First-principles data

CoPd3Ni2 in Amm2
functional: MACE-MPA-0 (machine-learned potential)
min. optical phonon freq. at Γ (imag. as negative): 68.05 cm^-1

BaAg2ZrTe4 in Cmm2, No. 35
functional: SevenNet-l3i5 (machine-learned potential)
cell volume per atom: 35.9 Å3/atom